r²SCAN+rVV10 run on (110) PbIn5Sb3Te surface (P1) finished: surface energy = 0.5 J/m²
r2SCAN run on (10-1) Al3Ra3N5 surface (C2/c) (remark: may be polar) finished: surface energy = 0.8 J/m²
r2SCAN run on PtBiSb (P213), (110) surface finished: surface energy = 0.9 J/m²
r²SCAN+rVV10 run on Ca2LaZn (Cmcm), (011) surface finished: surface energy = 0.7 J/m²
r²SCAN+rVV10 run on (130) Bi2Ca surface (Cmcm) finished: surface energy = 0.6 J/m²
r2SCAN run on (11-20) Al3Ta5C surface (P63/mcm) finished: surface energy = 2.5 J/m²
r²SCAN+rVV10 run on (103) In6PdSr surface (P4/mmm) finished: surface energy = 0.8 J/m²
r2SCAN run on (210) MnSr4As4 surface (P42/nmc) finished: surface energy = 0.6 J/m²